First-principles data

Compound & Space group & Case & Theory & Remark & Result & observed \\
\hline
Ba2YAg5S6 & C2/m & - & DFT-HSE06 & - & theoretical smallest valence-to-conduction band gap at the same k-point 2.297 eV & - \\
fergusonite lutetium niobate & - & +2% biaxial strain in the (001) plane, other dimensions held & PET-MAD-S 1.6 (machine-learned potential) & without LO-TO splitting & highest-frequency Γ mode without LO–TO splitting 741 cm⁻¹ & - \\
BaSrCa$_2$Sn$_2$ & Pmn2$_1$ & - & DFT-PBEsol & - & volume per atom 35.2 Å3/atom & - \\
NbTiN$_2$ & Pmc2$_1$ & - & DFT-r2SCAN & - & D$_{calc}$ 6.809 g/cm^3; mean NN distance 2.175 Å; lattice parameter a 2.782 Å; unit cell dimension b 5.849 Å; lattice parameter c 5.059 Å; average distance from the Ti site to its 6 nearest neighbors 2.172 Å & - \\
Ti$_4$In$_3$ & P6/mmm & - & SevenNet-0 (machine-learned potential) & - & single-crystal elastic constant C44 53.65 GPa; VRH Poisson's ratio 0.310; aggregate compressional wave velocity V$_P$ 5.664 km/s; polycrystalline transverse sound velocity 2.974 km/s; elastic Debye temperature θ$_D$ 367.7 K & - \\
K$_2$BeO$_2$ & I4/mmm & - & DFT-PBEsol & - & softest optical mode frequency at q = 0 (negative if unstable) 83.85 cm⁻¹; relative permittivity ε$_r$ (electronic contribution, averaged over directions) 2.618; average κ$_L$ at 300 K 3.384 W/m·K; lattice thermal conductivity κ$_⊥$ (normal to c) at 300 K 3.725 W/m·K; κ$_L$ along the c axis at 300 K 2.702 W/m·K; κ$_l$,avg (300 K, no isotope scattering) 3.401 W/m·K & - \\
RuNi & P4/nmm & - & DFT-PBEsol & - & e-ph resistivity at 300 K (I ∥ ab) 8.834 μΩ cm; phonon contribution to the c-axis resistivity at 300 K 12.21 μΩ cm; electron-phonon coupling constant λ 0.398; 300 K electron mean free path 5.317 nm & - \\
Sn2GeSi & Pmm2 & - & GFN1-xTB (tight binding) & without LO-TO splitting & highest-frequency Γ mode without LO–TO splitting 345 cm⁻¹ & - \\
BiAlO$_3$ & P4mm & at 20 GPa & DFT-HSE06 & - & theoretical smallest valence-to-conduction band gap at the same k-point 3.417 eV & - \\
Y$_3$Ag$_4$InS$_8$ & C2/m & - & MACE-MPA-0 (machine-learned potential) & - & Voigt–Reuss–Hill shear modulus 9.05 GPa; modulus of elasticity (Hill average) 25.57 GPa; VRH Poisson's ratio 0.412; aggregate compressional wave velocity V$_P$ 3.835 km/s; polycrystalline transverse sound velocity 1.482 km/s; elastic Debye temperature θ$_D$ 166.9 K & - \\
InAlPAs & R3m & -1% biaxial strain in the (0001) plane & MS2 & - & elastic strain energy 2.485 meV per atom; avg. in-plane stress (+ = tension) -1.659 GPa & - \\
Zn5S2SeTe2 & I-4m2 & - & DFT-r2SCAN & - & m$_h$* (harmonic average over directions) 0.323 mₑ & - \\
RbIrSe2 & R3m & - & DFT-PBEsol & - & elastic Debye temperature θ$_D$ 240.3 K & - \\
SnPtS$_2$Te$_2$ & P3m1 & +2% biaxial strain in the (0001) plane, other dimensions held & mBEEF & - & density of states N(E) averaged over approximately E$_F$ ± 0.2 eV 0.247 states/eV per atom & - \\
CsBi2F7 & Cmmm & - & SOGGA & - & theoretical smallest valence-to-conduction band gap at the same k-point 3.625 eV & - \\
HfNiCuSi$_2$ & I$\bar{4}$m2 & - & DFT-PBEsol & - & ΔE$_f$ -0.66 eV per atom & - \\
L12 VRh$_3$ & - & - & DFT-r2SCAN & - & lattice parameter a 3.774 Å; D$_{calc}$ 11.11 g/cm^3; mean NN distance 2.668 Å; average distance between Rh and its 12 nearest neighbours 2.668 Å & a = 3.784 Å (γ′, Cu3Au type) \\
Hf$_4$SnPbAs$_6$ & I$\bar{4}$2m & +1.6% biaxial strain in the (100) plane, other dimensions held & OFR2 & doubtful & density of states N(E) averaged over approximately E$_F$ ± 0.4 eV 0.408 states/eV per atom & - \\
zirconium monosilicide & Fm$\bar{3}$m & - & MS2 & - & density of states N(E) averaged over approximately E$_F$ ± 0.2 eV 0.236 states/eV per atom; Fermi-surface average of v$_F$ 4.529 10⁵ m/s & - \\
In4B2As3Sb3 & P3m1 & - & optB88-vdW & doubtful & density of states N(E) averaged over approximately E$_F$ ± 0.4 eV 0.194 states/eV per atom & - \\
HfNbN2 & P63/mmc & - & DFT-PBEsol & - & single-crystal elastic constant C44 131.3 GPa; VRH Poisson's ratio 0.297; aggregate compressional wave velocity V$_P$ 6.597 km/s; polycrystalline transverse sound velocity 3.543 km/s; elastic Debye temperature θ$_D$ 530.9 K & - \\
Cr$_4$Pd & Fmmm & - & PET-OMat-S (machine-learned potential) & without LO-TO splitting & highest-frequency Γ mode without LO–TO splitting 301 cm⁻¹ & - \\
Sr$_2$OI$_2$ & Ibam & +1% biaxial strain in the (100) plane & SCAN+rVV10 & - & elastic strain energy 0.837 meV per atom; avg. in-plane stress (+ = tension) 0.440 GPa & - \\
InB3AsPSb2 & P1 & - & PET-OMat-S (machine-learned potential) & - & Voigt–Reuss–Hill shear modulus 57.27 GPa; modulus of elasticity (Hill average) 141.6 GPa; highest Gamma-point phonon wavenumber of the calculated cell 632.9 cm⁻¹; mixing energy relative to InB$_3$P$_2$Sb$_2$ and InB$_3$As$_2$Sb$_2$ in the C2 structure 1.030 meV per atom; VRH Poisson's ratio 0.236; Vickers hardness predicted by an empirical model 8.649 GPa & - \\
TaAu & Pm-3m & 1 + 1 superlattice & SCAN & - & ΔE$_f$ 0.09 eV per atom & - \\
NaGeO$_6$I & P312 & - & DFT-r2SCAN & - & static ε$_r$ 7.4 & - \\
SiTeS & Ima2 & - & r2SCAN+D3(BJ) & - & volume per atom 30.5 Å3/atom & - \\
PbMgS$_2$ & R$\bar{3}$m & - & DFT (LDA) & - & ΔE$_f$ -1.05 eV per atom & - \\
BaPt & P6$_3$/mmc & - & DFT-HSE06 & - & ΔE$_f$ -0.88 eV per atom & - \\
In$_4$S$_2$Te$_3$Se & P1 & -1% biaxial strain in the (010) plane & DD-RSH-CAM & - & theoretical E$_g$ 2.10 eV & - \\
Ba$_2$Ag$_5$LaSe$_5$S & Cm & +1% biaxial strain in the (010) plane & DFT-HSE06 & - & theoretical E$_g$ 1.97 eV & - \\
Hf$_2$TaVC$_4$ & I4/mmm & - & PET-OMat-S (machine-learned potential) & - & Voigt–Reuss–Hill shear modulus 186.5 GPa; modulus of elasticity (Hill average) 448.9 GPa; single-crystal elastic constant C11 545.2 GPa; single-crystal elastic constant C12 113.2 GPa; single-crystal elastic constant C13 106.3 GPa; single-crystal elastic constant C33 528.1 GPa & - \\